Computed values

SiMe4 adsorbed on bare Pd(111), coverage 0.95 per nm², intact by r²SCAN+rVV10 (remark: this method missed its lab check) => adsorbate binding energy E_b (more negative = stronger binding) -0.74 eV
CH3CH2OH adsorbed on Mo(110) precovered with 8.0 Cl per nm², 1.12 nm² cell by RPBE//rev-vdW-DF2 (remark: the same calculation in rev-vdW-DF2 missed its lab check on clean surfaces) => adsorption energy ΔE_ads (exothermic negative) 0.40 eV, adsorption energy penalty vs. the clean surface (positive = weaker binding) 0.54 eV
ZnEt2 adsorbed on fluorinated rutile SnO2(110), with 4.7 terminal F and 4.7 bridging F per nm², coverage 0.78 per nm², intact by rev-vdW-DF2//r²SCAN+rVV10 (remark: not checked against measurements; its spin isn't that in which it was relaxed; the gap nearly closes, so it's sensitive to the cell and method; depends on the slab's thickness; at best metastable, as a reacted form is lower in r2SCAN+rVV10) => adsorbate binding energy E_b (more negative = stronger binding) -1.81 eV
cyclo-C(CH2CH3)(SiI3)CHCHCHCH adsorption structure on CoSi2(110) with Co/Si surface termination by RPBE//rev-vdW-DF2 (remark: the same calculation in rev-vdW-DF2 missed its lab check) => adsorption energy ΔE_ads (exothermic negative) 0.11 eV, reaction energy of formation from gaseous CH4, SiH4, HI and H2 6.67 eV
SiMe3Cl adsorbed on bare NiO(100), coverage 0.73 per nm², intact by r²SCAN+rVV10 (remark: not checked against measurements; no Hubbard U) => adsorbate binding energy E_b (more negative = stronger binding) -0.79 eV
NiI2/NiSi(010) (Ni/Si-terminated, axis convention b < a < c) by RPBE//rev-vdW-DF2 (remark: the same calculation in rev-vdW-DF2 missed its lab check) => adsorption energy ΔE_ads (exothermic negative) -3.00 eV, formation energy relative to Ni(s), HI(g) and H2(g) -2.60 eV
CF2 adsorbed on Br-terminated Si(100)-(2×1) with one Br per dimer atom, coverage 0.85 per nm², intact by RPBE-D3//r²SCAN+rVV10 (remark: not checked against measurements; at best metastable, as a reacted form is lower in r2SCAN+rVV10) => adsorbate binding energy E_b (more negative = stronger binding) -0.10 eV
EtSH adsorbed on Cu(100), with half a layer of Cl in fourfold hollows (c(2×2)), coverage 0.99 per nm², intact by rev-vdW-DF2 (remark: not checked against measurements) => adsorbate binding energy E_b (more negative = stronger binding) -0.29 eV
Al(iPr-amd)(C2H5)2 adsorbed on Al/Cu-terminated θ-CuAl2(101), iPr-amd: N,N'-diisopropylacetamidinate by r²SCAN+rVV10//rev-vdW-DF2 (remark: the same calculation in rev-vdW-DF2 missed its lab check) => adsorption energy ΔE_ads (exothermic negative) -1.18 eV, formation energy relative to Al(s), CH4(g), NH3(g) and H2(g) 8.22 eV
SiH3(NMe2) adsorbed on fluorinated bixbyite Y2O3(111), with 9.3 F per nm², coverage 0.52 per nm², intact by ωB97M-V//r²SCAN+rVV10 (remark: not checked against measurements; one of several forms of this termination) => adsorbate binding energy E_b (more negative = stronger binding) -1.16 eV
PH3 on fluorinated wurtzite ZnO(0001) (5.6 bridging F/nm²), coverage 0.92 per nm², intact by RPBE-D3//r²SCAN+rVV10 (remark: not checked against measurements; the slab has an unscreened polarization field; a bond of the surface opens) => adsorbate binding energy E_b (more negative = stronger binding) -0.90 eV
Ru(PhEt)(chd) adsorbed on Ru(10-15) precovered with 11.8 H per nm², 1.69 nm² cell, PhEt: ethylbenzene, chd: 1,3-cyclohexadiene by rev-vdW-DF2 (remark: this method missed its lab check on clean surfaces; an adsorbate's ring lies on the surface, and has nearly left its metal) => adsorption energy ΔE_ads (exothermic negative) -3.82 eV
OH adsorbed on hydroxylated α-Al2O3(1-102), with 4.1 terminal OH and 4.1 bridging OH per nm², coverage 0.82 per nm², intact by RPBE-D3//r²SCAN+rVV10 (remark: not checked against measurements; a bond of the surface opens) => adsorbate binding energy E_b (more negative = stronger binding) -1.82 eV
SiH2I2 on Si-terminated C54 TiSi2(111) with preadsorbed CH3 (10.3 nm⁻²), 1.36 nm² cell by rev-vdW-DF2 (remark: this method missed its lab check on clean surfaces; the surface itself rearranges; the layer rearranges into a lower form than its reference; the layer has a lower arrangement that the search missed; may include a further rebuilding of the surface) => adsorption energy ΔE_ads (exothermic negative) -0.45 eV
1,3-cyclohexadiene on Ir(111) at a precoverage of 2.9×10¹⁴ CH2CHCH2 cm⁻², 1.03 nm² cell, chd: 1,3-cyclohexadiene by optB88-vdW//rev-vdW-DF2 (remark: the same calculation in rev-vdW-DF2 missed its lab check on clean surfaces; the layer rearranges into a higher form than its reference, and a lower one may exist) => adsorption energy ΔE_ads (exothermic negative) -1.67 eV, adsorption energy penalty vs. the clean surface (positive = weaker binding) 0.71 eV
GaEt3 adsorbed on fluorinated anatase TiO2(101), with 5.2 terminal F and 5.2 bridging F per nm², coverage 0.86 per nm², intact by r²SCAN+rVV10 (remark: not checked against measurements; partly dissociated, with a bond stretched by over 18%; the gap nearly closes, so it's sensitive to the cell and method) => adsorbate binding energy E_b (more negative = stronger binding) -1.10 eV
Pt(CH3)2(CO)2/PtSi(011) (b < a < c setting, Si-terminated) with 15.8 Si/nm² preadsorbed, 1.58 nm² cell by r²SCAN+rVV10//rev-vdW-DF2 (remark: the same calculation in rev-vdW-DF2 missed its lab check on clean surfaces; the surface itself rearranges; the search may have missed a lower arrangement of the layer) => adsorption energy ΔE_ads (exothermic negative) -1.16 eV
N2H4 adsorbed on Rh(211) precovered with 5.6 Cl per nm², 1.07 nm² cell by RPBE//rev-vdW-DF2 (remark: the same calculation in rev-vdW-DF2 missed its lab check on clean surfaces) => adsorption energy ΔE_ads (exothermic negative) -1.00 eV, adsorption energy penalty vs. the clean surface (positive = weaker binding) -0.07 eV
O3 adsorbed on bare zinc-blende ZnS(110), coverage 0.82 per nm², intact by r²SCAN+rVV10 (remark: this method missed its lab check; at best metastable, as a reacted form is lower in r2SCAN+rVV10) => adsorbate binding energy E_b (more negative = stronger binding) -0.95 eV
N2 adsorbed on Al/Co-terminated CoAl(110) precovered with 5.5 Al(CH3) per nm², 0.91 nm² cell by RPBE//rev-vdW-DF2 (remark: the same calculation in rev-vdW-DF2 missed its lab check on clean surfaces) => adsorption energy ΔE_ads (exothermic negative) -0.35 eV, adsorption energy penalty vs. the clean surface (positive = weaker binding) 0.15 eV
MoF6 adsorbed on bare β-Si3N4(0001), coverage 0.67 per nm², intact by RPBE-D3//r²SCAN+rVV10 (remark: not checked against measurements; partly dissociated, with a bond stretched by over 18%; the gap nearly closes, so it's sensitive to the cell and method; the surface is metastable, as it has a lower form; at best metastable, as a reacted form is lower in r2SCAN+rVV10) => adsorbate binding energy E_b (more negative = stronger binding) -1.51 eV
SiH3Cl adsorbed on Ru/Si-terminated CsCl-type RuSi(110) precovered with 2.1 tmm per nm², 0.97 nm² cell, tmm: trimethylenemethane by rev-vdW-DF2 (remark: this method missed its lab check on clean surfaces; it may split as it lands) => adsorption energy ΔE_ads (exothermic negative) -1.75 eV
MoCl3 adsorbed on silicon-terminated Mo3Si(110) after deposition of 17.7 at./nm² of silicon, 1.35 nm² cell by RPBE//rev-vdW-DF2 (remark: the same calculation in rev-vdW-DF2 missed its lab check on clean surfaces; the surface itself rearranges; an adsorbed state may be short-lived; the search may have missed a lower arrangement of the layer) => adsorption energy ΔE_ads (exothermic negative) -2.27 eV, adsorption energy penalty vs. the clean surface (positive = weaker binding) 0.21 eV
Si(OEt)4 adsorbed on bare Ta(110), coverage 0.81 per nm², intact by rev-vdW-DF2 (remark: the same calculation in r2SCAN+rVV10 missed its lab check; at best metastable, as a reacted form is lower in r2SCAN+rVV10) => adsorbate binding energy E_b (more negative = stronger binding) -2.19 eV